Computed values

[r2SCAN+rVV10 on rescaled rev-vdW-DF2 geometries] C_Ti defect 1.0 Å beneath the Si-terminated (111) surface of C54-TiSi₂, cell edges a₀ < b₀ < c₀, C sits off the site in the optimized structure (remark: the same calculation in rev-vdW-DF2 missed its lab check on pure metals; the clean surface is partly reconstructed; reference state: metastable, as a structure with a displaced host atom lies lower): segregation energy E_seg with respect to the same type of site at a depth of 4.7 Å (negative if this site is favoured) = -2.04 eV
[r²SCAN] SiC (space group F-43m), V on Si's site at the antiphase boundary on (110), after sliding sideways from the ideal structure, charge +1 (remark: not checked against measurements): E_seg at the site nearest the fault plane, negative for binding = -0.119 eV, ΔE_seg (most favorable site near the fault, negative = segregation favored) = -0.412 eV
[r²SCAN] Ru (space group P63/mmc), As on Ru's site at the coherent twin boundary on (10-11) (remark: not checked against measurements): E_seg at the tighter in-plane site of the fault, negative for binding = -0.819 eV
[HSE06 on r2SCAN geometries] aluminium nitride (AlN) (space group P6₃mc), Se replacing N at the I1 fault, (0001) plane,, in the q = +1 charge state (remark: not checked against measurements): dopant segregation energy at the site closest to the fault plane, taken from the side of the polar fault with the lower dopant energy, negative values meaning segregation is favored = -0.041 eV, dopant segregation energy at the most favorable site near the fault, taken from the side of the polar fault with the lower dopant energy, negative values meaning segregation is favored = -0.043 eV
[RPBE on rescaled rev-vdW-DF2 geometries] Br-substituted ScSi(010) (Sc-terminated, one Sc → Br, site depth 2.6 Å), axes c < a < b, Br relaxes off the site (remark: the same calculation in rev-vdW-DF2 missed its lab check on pure metals; run without spin, though it may be magnetic; reference state: run without spin, though it may be magnetic; reference state: metastable, as a structure with a displaced host atom lies lower): segregation energy E_seg with respect to the same type of site at a depth of 4.8 Å (negative if this site is favoured) = 0.06 eV
[PBEsol on r2SCAN geometries] molybdenum (Mo) (space group Im3̄m), He in an interstitial site at the coherent twin boundary with (112) twin plane (remark: not checked against measurements; may not be converged with the cell's size): E_seg at the most favorable fault site, negative for attraction to the fault = -0.793 eV
[r²SCAN] zinc monoselenide (ZnSe) (space group F4̄3m), gallium on a zinc site at a coherent twin boundary (CTB) on (111), rotational twin, charge state +1 (remark: not checked against measurements): dopant segregation energy at the site closest to the fault plane, taken from the side of the polar fault with the lower dopant energy, negative values meaning segregation is favored = 0.006 eV, dopant segregation energy at the most favorable site near the fault, taken from the side of the polar fault with the lower dopant energy, negative values meaning segregation is favored = -0.003 eV
[r²SCAN] metallic rhodium (Rh) (space group Fm3̄m), substitutional Mg on the Rh site at the maximum of the generalized stacking fault energy (GSFE) curve for 1/6[112̄] slip on the (111) plane (remark: not checked against measurements): E_seg at the site nearest the fault plane, negative for binding = -0.116 eV, change in fault energy per 1% of sites, estimated for a dilute random solid solution = -7.3 mJ/m²